DFT results

| Formula | Symmetry | Case | Method | Remark | Result | expt. |
|---|---|---|---|---|---|---|
| ZnIn2Zr3 | P4/mmm, No. 123 | - | DFT-PBEsol | - | density of states within about 0.2 eV of the Fermi energy 0.708 states/eV per atom; G_VRH 51.03 GPa; Hill Young's modulus EH 132.0 GPa; C11 161.3 GPa; C12 70.41 GPa; C13 86.30 GPa | - |
| MoTiS3Se | Cm, No. 8 | - | MN15-L | - | density of states within about 0.2 eV of the Fermi energy 0.530 states/eV per atom | - |
| BaRh2GaAs | I4mm | - | DFT (LDA) | - | density of states within about 0.2 eV of the Fermi energy 0.313 states/eV per atom | - |
| Al3CuRh2 | P-3m1, No. 164 | - | DFT (r2SCAN) | - | density of states within about 0.2 eV of the Fermi energy 0.444 states/eV per atom; intraband plasma frequency ωp (isotropic average) 6.383 eV; basal-plane Drude plasma energy ħω_p 6.409 eV; c-axis unscreened plasma energy 6.331 eV; directionally averaged resistivity–mean free path product 8.811 10⁻¹⁶ Ω m²; basal-plane ρλ 8.839 10⁻¹⁶ Ω m² | - |
| GaZrSc2C | P4/mmm, No. 123 | - | DFT-PBEsol | - | density of states within about 0.2 eV of the Fermi energy 0.393 states/eV per atom; G_VRH 94.69 GPa; Hill Young's modulus EH 225.4 GPa; C11 265.8 GPa; C12 40.06 GPa; C13 42.42 GPa | - |
| Sn3PbSi2 | Imm2 | +3.6% biaxial strain in the (100) plane, other dimensions held | DFT-PBEsol | - | density of states within about 0.2 eV of the Fermi energy 0.163 states/eV per atom; E_strain 24.90 meV atom⁻¹; average in-plane stress (tensile positive) 3.274 GPa | - |
| V2SiSb3 | P-4m2, No. 115 | on the lattice of Ti2SiSb3 | hybrid DFT (HSE06) | - | density of states within about 0.2 eV of the Fermi energy 0.343 states/eV per atom | - |
| PtCo3GeSi3 | R3, No. 146 | on the lattice of Co3NiGeSi3 | mBEEF | - | density of states within about 0.2 eV of the Fermi energy 0.408 states/eV per atom | - |
| MoTaN2 | Cmc21, No. 36 | - | LAK | - | density of states within about 0.2 eV of the Fermi energy 0.444 states/eV per atom | - |
| Cu2NiSiS3Te | Cm | - | TASK | - | density of states within about 0.2 eV of the Fermi energy 0.301 states/eV per atom; spin polarization near EF -85.58 %; largest single-site spin moment (m_max) 1.207 μB | - |
| CsPtH2 | Cmcm | - | HSEsol | doubtful: the k-mesh, or the interpolation on it, may be too coarse | density of states within about 0.2 eV of the Fermi energy 0.172 states/eV per atom | - |
| Ga2Zn2Ba2Sr | R-3m, No. 166 | - | r²SCAN+SOC | - | density of states within about 0.2 eV of the Fermi energy 0.765 states/eV per atom | - |
| MgSrBa2 | P4/mmm, No. 123 | - | HSE12s | - | density of states within about 0.2 eV of the Fermi energy 1.183 states/eV per atom; Fermi-surface average of vF 2.022 10⁵ m/s | - |
| AuZnRhSc | Pmmm, No. 47 | - | DFT (LDA) | - | density of states within about 0.2 eV of the Fermi energy 0.527 states/eV per atom; Fermi-surface average of vF 4.553 10⁵ m/s | - |
| Cd3PtBa | I4mm, No. 107 | on the lattice of BaPtIn3 | DFT-PBEsol | - | density of states within about 0.2 eV of the Fermi energy 0.518 states/eV per atom | - |
| AlCuTa | Imma, No. 74 | - | DFT (r2SCAN) | - | density of states within about 0.2 eV of the Fermi energy 0.484 states/eV per atom; intraband plasma frequency ωp (isotropic average) 3.744 eV; directionally averaged resistivity–mean free path product 15.42 10⁻¹⁶ Ω m² | - |
| Rh3Ir | I4/mmm, No. 139 | - | DFT (LDA) | - | density of states within about 0.2 eV of the Fermi energy 1.127 states/eV per atom; Fermi-surface average of vF 5.151 10⁵ m/s | - |
| Cd3STe2 | P-3m1 | on the lattice of Ca3STe2 | DFT (r2SCAN) | - | density of states within about 0.2 eV of the Fermi energy 0.287 states/eV per atom | - |
| TaZnNi | P63/mmc | - | hybrid DFT (HSE06) | - | density of states within about 0.2 eV of the Fermi energy 0.400 states/eV per atom | - |
| CuRu2 | I4/mmm, No. 139 | - | HISS | - | density of states within about 0.2 eV of the Fermi energy 0.502 states/eV per atom; Fermi-surface average of vF 6.528 10⁵ m/s | - |
| Mo2Ir | I4/mmm | - | r²SCAN+SOC | - | density of states within about 0.2 eV of the Fermi energy 0.492 states/eV per atom; Fermi-surface average of vF 5.809 10⁵ m/s; intraband plasma frequency ωp (isotropic average) 5.797 eV; basal-plane Drude plasma energy ħω_p 6.429 eV; c-axis unscreened plasma energy 4.260 eV; directionally averaged resistivity–mean free path product 10.04 10⁻¹⁶ Ω m² | - |
| CuSn | R-3m, No. 166 | - | r²SCAN+rVV10 | - | density of states within about 0.2 eV of the Fermi energy 0.333 states/eV per atom; relative energy vs. the P63/mmc polymorph 198.7 meV atom⁻¹ | - |
| Zn2Ni3Y | P6/mmm, No. 191 | - | DFT-PBEsol | - | density of states within about 0.2 eV of the Fermi energy 0.484 states/eV per atom; G_VRH 70.95 GPa; Hill Young's modulus EH 181.8 GPa; C11 220.8 GPa; C12 84.48 GPa; C13 92.64 GPa | - |
| C54 titanium disilicide | Fddd, No. 70 | -0.8% biaxial strain in the (100) plane | DFT-PBEsol | - | density of states within about 0.2 eV of the Fermi energy 0.358 states/eV per atom; intraband plasma frequency ωp (isotropic average) 5.158 eV; directionally averaged resistivity–mean free path product 12.21 10⁻¹⁶ Ω m²; E_strain 2.178 meV atom⁻¹; average in-plane stress (tensile positive) -3.247 GPa | unstrained TiSi2 (Fddd): plasma energy 4.2 eV (optical) |
| RuIr3 | Pm-3m, No. 221 | - | DFT (LDA) | - | density of states within about 0.2 eV of the Fermi energy 0.896 states/eV per atom | - |
| Ga3Cu2La | P6/mmm, No. 191 | +0.8% biaxial strain in the (10-10) plane | DFT-PBEsol | - | density of states within about 0.2 eV of the Fermi energy 0.306 states/eV per atom; E_strain 1.160 meV atom⁻¹; average in-plane stress (tensile positive) 1.399 GPa | - |
| Pb2PtCaO6 | Cmmm, No. 65 | at 5 GPa | DFT (LDA) | doubtful | density of states within about 0.2 eV of the Fermi energy 0.214 states/eV per atom | - |
| InAgPdNi | Pmmm, No. 47 | - | WC | - | density of states within about 0.2 eV of the Fermi energy 0.271 states/eV per atom | - |
| Al2PtMo | P4/mmm, No. 123 | - | mTASK | - | density of states within about 0.2 eV of the Fermi energy 0.613 states/eV per atom; Fermi-surface average of vF 3.705 10⁵ m/s | - |
| CaSn2Sb | P4/mmm | -4.5% biaxial strain in the (001) plane, other dimensions held | DFT (r2SCAN) | - | density of states within about 0.2 eV of the Fermi energy 0.455 states/eV per atom; average in-plane stress (tensile positive) -6.824 GPa | - |
| Ga3AgSc2 | Pmm2, No. 25 | at 12 GPa | DFT-PBEsol | - | density of states within about 0.2 eV of the Fermi energy 0.541 states/eV per atom | - |
| Co2Ru2YLaB4 | C222, No. 21 | -0.75% uniaxial strain along [100] | DFT-PBEsol | - | density of states within about 0.2 eV of the Fermi energy 0.320 states/eV per atom; E_strain 0.826 meV atom⁻¹; stress along the uniaxial loading direction (positive for tension) -2.321 GPa | - |